First-principles data

Q: What does PBEsol give for Cd8SO4SeTe2 (Pm) (remark: doubtful: the cell and its end members may not have kept one structure)?
A: The energy of mixing from Cd8S5SeTe2 and Cd8O5SeTe2 in the Pmm2 structure is 26.42 meV/atom.